[PBEsol] anatase-type TiO2 with Ti-site co-doping by 2 In and 2 Sb per 8 formula units, minimum-energy configuration among those examined, symmetry P2221, at zero applied stress, ideal anatase axes ordered a ≤ b (remark: the same calculation in r2SCAN+rVV10 missed its lab check): soft-mode frequency along a = 228 cm-1, soft-mode frequency along b = 228 cm-1, soft-mode frequency along c = 323 cm-1, soft-mode share of the ionic permittivity along a = 0.16, soft-mode share of the ionic permittivity along b = 0.16, soft-mode share of the ionic permittivity along c = 0.16
[DD-PBE0 on HSE06 geometries] α-quartz SiO2 (P3221), N on O's site, charge +1, spin 1, about C1 symmetry, nucleus: Si with 3 O at 1.58 to 1.59 Å and 1 N at 1.81 Å, 1.81 Å from the atom with the most spin (remark: HSE06, which gave the structure, may spread the hole too far): net spin on the atom (in its Voronoi cell) = -0.007 electrons
[transition-state theory on HSE06-D3(BJ)//r2SCAN+rVV10] Si(100)-(2×1) with Cl-Si-Si-Cl surface dimers (one Cl per dimer atom), (dimethylamino)trimethylsilane adsorbed, in-plane cell area 1.18 nm² (remark: not checked against measurements): log10 of the rate constant of molecular desorption in s⁻¹ (150 °C) = 12.3
[HISS] Sn replacing Zn, plus added H, near the interface of an amorphous Al2O3 layer on amorphous InGaZn4O7, 2.3 Å from interface 1 on the amorphous InGaZn4O7 side (remark: one site in one model; shallow levels aren't counted): stable charge with the Fermi level at the VBM of amorphous InGaZn4O7 = 3 e, stable charge with the Fermi level at the CBM of amorphous InGaZn4O7 = 1 e
[RPBE//rev-vdW-DF2] Mo(CH2CHCH2)3(CH2CHCH)(ads) on Mo(110) (remark: the same calculation in rev-vdW-DF2 missed its lab check): formation energy (against Mo(s), CH4(g) and H2(g)) = 12.66 eV
[r²SCAN] monoclinic HfO2, Zr replacing Hf (Zr_Hf), charge-neutral: distance from Zr to O (the 7th nearest O) = 2.25 Å, stretching force constant between Zr and O (the 7th nearest O) = 0.4 eV/Å²
[TASK on r2SCAN geometries] InP (F-43m) with Te replacing 3.12% of the P atoms (6.1×10²⁰ cm⁻³), periodically repeated neutral impurity, at the pure host's r2SCAN+rVV10 lattice constants, SOC not included (remark: the same calculation in HSE06 missed its lab check): theoretical change in the band gap (undoped host with as many electrons in jellium) = -0.022 eV
[DD-PBE0 on HSE06 geometries] α-Al2O3 (R-3c), C on Al's site next to a vacancy of Al, charge -1, spin 1/2, about C1 symmetry, nucleus: Al with 6 O at 1.89 to 1.95 Å, part of the defect, 5.84 Å from the atom with the most spin: quadrupole coupling eQVzz/h of ²⁷Al = 4.01 MHz, net spin on the atom (in its Voronoi cell) = 0.000 electrons
[rev-vdW-DF2] NH3* + O* → NH2* + OH* on TiN(100) (N/Ti termination) (remark: not checked against measurements): reaction energy (each species adsorbed separately) = 0.22 eV
[transition-state theory on ωB97M-V//PBE0-D3(BJ)] gas-phase reaction TiCp2Me2 + HF → TiCpMe2F + CpH (remark: not checked against measurements; the barrier from the reactants' complex may be much higher): log10 of the rate per molecule in s⁻¹ under 100 Pa of the co-reactant (200 °C) = -4.7, log10 of the rate per molecule in s⁻¹ under 100 Pa of the co-reactant (300 °C) = -3.3, log10 of the rate per molecule in s⁻¹ under 100 Pa of the co-reactant (400 °C) = -2.4
[ωB97M-V/SMD//B3LYP-D4 with no outer waters] displacement of one H2O from [Ru(H2O)6]²⁺(aq) by C6H4N3⁻(aq) to form [Ru(C6H4N3)(H2O)5]⁺(aq), ligand, in any protonation state: benzotriazole (remark: this method missed its lab check; the method's mean absolute error on like measurements is 8.1 log units): log10 of the binding constant at 25 °C = 15.1, standard Gibbs energy of reaction at 25 °C = -86.4 kJ/mol
[DD-PBE0] substitutional Cl at the O site in amorphous InGaZnO4 quenched at 270 K/ps, O site, d(O–Ga) = 1.90, 2.04 Å and d(O–In) = 2.12, 2.30 Å in the defect-free cell, EF = E_CBM, chemical potentials from ½Cl2 and ½O2 (remark: a learned potential made the glass; not checked against measurements; one site in one model): formation energy (charge -1) = 3.40 eV
[PBEsol] S solute atom at the [001] symmetric tilt Σ5 (210) grain boundary in face-centred cubic Cu, 1 solute atom per 0.86 nm² (remark: only its sign in r2SCAN was checked against measurements): Rice-Wang change in the work of separation per solute atom (negative if embrittling) (solute left where the cleavage finds it) = -1.13 eV
[r2SCAN+rVV10] porous organosilica glass (SiCOH) with Me/Si = 2/3 (simulation cell: Si27C18O45H54), one triplet O2 molecule, at the minimum-energy site of one simulation cell, centre 2.9 Å from the closest atom of the guest-free glass, closest contact O···H = 2.65 Å (remark: not checked against measurements; the glass is a bond-switching model; the search can miss sites where the gas takes an electron or reacts): solution energy (from the free gas, negative if bound) = -0.19 eV, zero-point correction to the solution energy = 0.01 eV
[r2SCAN+rVV10] wurtzite GaN with 16.7% Zn and 16.7% Hf on the cation sublattice, (0001) film, equibiaxial strain 0%, one SQS realization (Ga32Zn8Hf8N48), single polarization domain: clamped-ion piezoelectric constant e33 = -0.90 C/m², internal-strain part of the piezoelectric constant e33 = 2.51 C/m², clamped-ion elastic constant C33 = 407 GPa
[ωB97M-V on a saddle from the learned potential OrbMol-v2] the gas-phase ligand exchange TiCl4 + Zn(C2H5)2 → Ti(C2H5)Cl3 + Zn(C2H5)Cl (remark: not checked against measurements; DFT didn't confirm this saddle): transition-state electronic energy relative to the separated reactants (singlet path) = -2.2 kJ/mol
[r2SCAN + T-matrix and Boltzmann transport] rutile SnO2 (P42/mnm), Ti on Sn's site, neutral, 1e20 defects/cm³ (remark: this method missed its lab check): lattice thermal conductivity at 300 K (perpendicular to c) = 37.0 W/(m K), lattice thermal conductivity at 300 K (along c) = 53.1 W/(m K)
[harmonic transition-state theory on r2SCAN+rVV10//rev-vdW-DF2] *SiCl2I2 → *SiCl2I + *I on NiSi2(111) (Si-terminated) (remark: the same calculation in rev-vdW-DF2 missed its lab check on barriers): log10 of the forward rate constant in s⁻¹ (200 °C) = 7.7, log10 of the forward rate constant in s⁻¹ (300 °C) = 8.5, log10 of the forward rate constant in s⁻¹ (400 °C) = 9.2, log10 of the backward rate constant in s⁻¹ (300 °C, per site at unit coverages) = -3.6, log10 of the reaction probability per collision from the gas (300 °C) = -3.9
[rev-vdW-DF2] HfI3 (P63/mcm) (remark: has imaginary modes; on a k-mesh that can miss the band edges): theoretical band gap = 0.1 eV
[ωB97M-V//ωB97X-D3(BJ)] gas-phase dissociation GaF3(py) → GaF3 + pyridine, py: pyridine (remark: not checked against measurements): bond dissociation energy at 0 K = 1.72 eV
[ωB97X-D3(BJ)] gaseous SiMe2Ph⁺, singlet, cation of: dimethyl(phenyl)silicon: shortest Si-C distance (center to ligand) = 1.793 Å, longest Si-C distance (center to ligand) = 1.829 Å, smallest C-Si-C angle = 117 degrees, largest C-Si-C angle = 122 degrees
[r2SCAN+rVV10] NH2/H-terminated AlN(10-10), with one NH2 per surface Al and one H per surface N, reaction N-H* + N-AlMeCl* → (N)2AlCl* + CH4 (later ligand exchange; following N-H* + AlMe2Cl → N-AlMeCl* + CH4; the grafted Al is bonded to one N and one NH2 of the surface), in-plane supercell area 0.93 nm²: Bader charge of the reacting N atom at the transition state = -1.81 e, Bader charge of the reacting H atom at the transition state = 0.30 e, Bader charge of the reacting Al atom at the transition state = 2.51 e, Bader charge of the reacting C atom at the transition state = -0.50 e
[r2SCAN-D4//ωB97X-D3(BJ)] gas-phase dissociative electron attachment e⁻ + LaCl2(OiPr) → LaCl2⁻ + OiPr (remark: not checked against measurements): thermochemical threshold energy at 0 K = 3.63 eV
[HSE06+rVV10 on r2SCAN+rVV10 geometries] Ca adatom on porous free-standing graphene lacking one six-atom ring, the 6 dangling-bond edge atoms each capped by one H (remark: not checked against measurements): barrier to pass through the sheet from where it lands = 1.71 eV